Q: What does rev-vdW-DF2 give for the conversion of adsorbed CH3OH to adsorbed CH3O plus adsorbed hydrogen on Ru(0001) covered beforehand by 1.3 COD per nm² (1.59 nm² cell, cod: 1,5-cyclooctadiene) (remark: this method missed its lab check on clean surfaces' barriers; any barrier to entering the layer is left out)?
A: The transition-state level on the energy profile, with the gas-phase reactant as zero is -0.06 eV.

Task: estimate the r²SCAN+rVV10//rev-vdW-DF2 result for the reaction MoO2I2* → MoOI2* + O* on Mo(321) precovered with 7.2 CO per nm² (1.11 nm² cell) (remark: the same calculation in rev-vdW-DF2 missed its lab check on clean surfaces' barriers; the saddle has no imaginary mode on a rigid slab; the surface itself rearranges; the layer rearranges into a higher form than its reference, and a lower one may exist).
Answer: transition-state level on the energy profile, with the gas-phase reactant as zero -4.81 eV and change in transition-state energy from the clean surface, with both energies relative to the gas 2.82 eV

Q: What does r²SCAN+rVV10//rev-vdW-DF2 give for the reaction IrCp(CO)2* → Ir(cyclo[CCHCHCHCH])(CO)2* + H* on Ir(211) precovered with 7.7 CO per nm² (A = 1.82 nm²) (remark: the same calculation in rev-vdW-DF2 missed its lab check on clean surfaces' barriers)?
A: The transition-state level on the energy profile, with the gas-phase reactant as zero is -2.68 eV and the change in transition-state energy from the clean surface, with both energies relative to the gas is 2.13 eV.

Task: estimate the rev-vdW-DF2 result for the reaction Rh(Me-amd)(CO)2* → Rh(Me-amd)(CO)* + CO* on Rh(111) precovered with 23.5 B per nm² (1.57 nm² cell, Me-amd: N,N'-dimethylacetamidinate) (remark: this method missed its lab check on clean surfaces' barriers; the layer has a lower arrangement that the search missed; the surface itself rearranges; the search may have missed a lower arrangement of the layer).
Answer: transition-state level on the energy profile, with the gas-phase reactant as zero -1.53 eV and change in transition-state energy from the clean surface, with both energies relative to the gas 1.84 eV